First-principles data

- hexagonal MnFe in P-6m2, #187, P-6m2 order with 56% unlike pairs: rev-vdW-DF2 (remark: doubtful: it includes the strain energy of another functional's geometry) ΔE vs. P-3m1 order 9.791 meV atom⁻¹
- hexagonal KSnAs in P6_3mc, #186, on the lattice of KSnSb: DFT (LDA) (remark: doubtful: the gap is so narrow that the bands may be inverted) mh* (harmonic average over directions) 0.315 m₀